First-principles data

Crystal & System & Method & Remark & Result \\
\hline
monolayer SnS in the SnS-type structure & relaxed from an initially polar configuration at a biaxial strain of +4% & DFT (r2SCAN) & not checked against measurements & valence band maximum relative to the vacuum above -5.188 eV; conduction band minimum relative to the vacuum above -3.048 eV \\
a bilayer of GaSe-type In2SSe (S-In-In-Se from the bottom) on InSe in AbbA CaaC stacking & sites lettered from the bottom, anions in capitals, strained to a common lattice & rev-vdW-DF2 with spin-orbit coupling & not checked against measurements & valence band maximum relative to the vacuum above (at 0.15 of the way from Γ to K) -5.798 eV; share of the valence band maximum on layer 1 from the bottom 57 %; share of the valence band maximum on layer 2 from the bottom 43 %; conduction band minimum relative to the vacuum above (at Γ) -4.820 eV; share of the conduction band minimum on layer 1 from the bottom 31 %; share of the conduction band minimum on layer 2 from the bottom 69 % \\
two-layer WSe2/WSSe heterostack (bottom to top: WSe2, then Se-W-S, on sites AbA CaC) & stacking listed bottom to top, anions in uppercase, layers strained to a common in-plane lattice constant & optB86b-vdW & not checked against measurements & valence band maximum relative to the vacuum above -5.830 eV; conduction band minimum relative to the vacuum above -4.455 eV \\
an antiparallel bilayer of GaS on H-MoTe2 in AbA CbbC stacking & sites lettered from the bottom, anions in capitals, strained to a common lattice & rev-vdW-DF2 & not checked against measurements & valence band maximum relative to the vacuum above -5.128 eV; conduction band minimum relative to the vacuum above -4.079 eV \\
4-layer stack of WSi2N4 in AbBcBbA BcCaCcB AbBcBbA BcCaCcB stacking & stacking order: bottom → top, anions: uppercase & r²SCAN+rVV10 & not checked against measurements & valence band maximum relative to the vacuum above (at Γ) -5.053 eV; share of the valence band maximum on layer 1 from the bottom 11 %; share of the valence band maximum on layer 2 from the bottom 10 %; share of the valence band maximum on layer 3 from the bottom 74 %; share of the valence band maximum on layer 4 from the bottom 5 %; conduction band minimum relative to the vacuum above (at K) -2.962 eV \\
bilayer of α-In2Se3-type Ga2Se3 (fourfold side down) on α-In2Se3-type Ga2Se3 (fourfold side up) in AcBbA CbBaC stacking & stacking order: bottom → top, anions: uppercase & r²SCAN+rVV10 & not checked against measurements & valence band maximum relative to the vacuum above (at 0.32 of the way from Γ to M) -6.366 eV; share of the valence band maximum on layer 1 from the bottom 50 %; share of the valence band maximum on layer 2 from the bottom 50 %; conduction band minimum relative to the vacuum above (at Γ) -5.117 eV; share of the conduction band minimum on layer 1 from the bottom 50 %; share of the conduction band minimum on layer 2 from the bottom 50 % \\
antiparallel bilayer HfS2 with AbC AcB stacking & with -2% biaxial strain applied, stacking notation starts at the bottom, capitals mark anions & rev-vdW-DF2 with spin-orbit coupling & not checked against measurements & valence band maximum relative to the vacuum above (at Γ) -6.206 eV; share of the valence band maximum on layer 1 from the bottom 80 %; share of the valence band maximum on layer 2 from the bottom 20 %; conduction band minimum relative to the vacuum above (at M) -5.440 eV; share of the conduction band minimum on layer 1 from the bottom 2 %; share of the conduction band minimum on layer 2 from the bottom 98 % \\
a parallel bilayer of HfS2 on H-MoTe2 in AbA CaB stacking & sites lettered from the bottom, anions in capitals, strained to a common lattice & rev-vdW-DF2 with spin-orbit coupling & not checked against measurements; rough, as the gap is nearly or fully closed & valence band maximum relative to the vacuum above (at K) -5.316 eV; share of the valence band maximum on layer 1 from the bottom 100 %; share of the valence band maximum on layer 2 from the bottom 0.00 %; conduction band minimum relative to the vacuum above (at M) -5.432 eV; share of the conduction band minimum on layer 1 from the bottom 1 %; share of the conduction band minimum on layer 2 from the bottom 99 % \\